| formula | symmetry | theory | result |
|---|---|---|---|
| SrCuAgAs<sub>2</sub> | P4/nmm | DFT (r2SCAN) | ⟨q<sub>Bader</sub>⟩(Sr) 1.44 e; ⟨q<sub>Bader</sub>⟩(Cu) 0.12 e; ⟨q<sub>Bader</sub>⟩(Ag) -0.19 e; ⟨q<sub>Bader</sub>⟩(As) -0.68 e |
| CsHgTe<sub>2</sub> | Cccm | r2SCAN+rVV10 | ⟨q<sub>Bader</sub>⟩(Cs) 0.79 e; ⟨q<sub>Bader</sub>⟩(Hg) 0.03 e; ⟨q<sub>Bader</sub>⟩(Te) -0.41 e |
| CuZnSnO<sub>4</sub> | Imma | r2SCAN+U | ⟨q<sub>Bader</sub>⟩(Cu) 1.21 e; ⟨q<sub>Bader</sub>⟩(Zn) 1.34 e; ⟨q<sub>Bader</sub>⟩(Sn) 2.54 e; ⟨q<sub>Bader</sub>⟩(O) -1.27 e |
| CaNi<sub>2</sub>Ir<sub>3</sub> | P6/mmm | DFT (r2SCAN) | ⟨q<sub>Bader</sub>⟩(Ca) 1.45 e; ⟨q<sub>Bader</sub>⟩(Ni) 0.09 e; ⟨q<sub>Bader</sub>⟩(Ir) -0.54 e |
| CrCuAu<sub>6</sub> | P4/mmm | DFT (r2SCAN) | ⟨q<sub>Bader</sub>⟩(Cr) 1.01 e; ⟨q<sub>Bader</sub>⟩(Cu) 0.41 e; ⟨q<sub>Bader</sub>⟩(Au) -0.24 e |
| VCrGa | I4mm | DFT (r2SCAN) | ⟨q<sub>Bader</sub>⟩(V) 0.56 e; ⟨q<sub>Bader</sub>⟩(Cr) -0.01 e; ⟨q<sub>Bader</sub>⟩(Ga) -0.55 e |
| Zr<sub>4</sub>CN<sub>3</sub> | R-3m | DFT (r2SCAN) | ⟨q<sub>Bader</sub>⟩(Zr) 2.00 e; ⟨q<sub>Bader</sub>⟩(C) -2.16 e; ⟨q<sub>Bader</sub>⟩(N) -1.95 e |
| BaSrBi | P4/nmm | r2SCAN+rVV10 | ⟨q<sub>Bader</sub>⟩(Ba) 1.14 e; ⟨q<sub>Bader</sub>⟩(Bi) -2.01 e |
| La<sub>2</sub>PdPt<sub>4</sub>Ga<sub>3</sub> | P-4m2 | DFT (r2SCAN) | ⟨q<sub>Bader</sub>⟩(La) 1.67 e; ⟨q<sub>Bader</sub>⟩(Pd) -0.36 e; ⟨q<sub>Bader</sub>⟩(Pt) -1.08 e; ⟨q<sub>Bader</sub>⟩(Ga) 0.45 e |
| FeRu<sub>5</sub>Ga<sub>4</sub> | P4/mmm | DFT (r2SCAN) | ⟨q<sub>Bader</sub>⟩(Fe) 0.59 e; ⟨q<sub>Bader</sub>⟩(Ru) -0.55 e; ⟨q<sub>Bader</sub>⟩(Ga) 0.55 e |
| Sc<sub>6</sub>C<sub>2</sub>Bi<sub>3</sub> | I4/mmm | DFT (r2SCAN) | ⟨q<sub>Bader</sub>⟩(Sc) 1.58 e; ⟨q<sub>Bader</sub>⟩(C) -2.15 e; ⟨q<sub>Bader</sub>⟩(Bi) -1.74 e |
| Ho<sub>9</sub>CSb<sub>5</sub>O<sub>4</sub> | P4/n | DFT (r2SCAN) | ⟨q<sub>Bader</sub>⟩(Ho) 1.83 e; ⟨q<sub>Bader</sub>⟩(C) -2.07 e; ⟨q<sub>Bader</sub>⟩(Sb) -1.72 e; ⟨q<sub>Bader</sub>⟩(O) -1.44 e |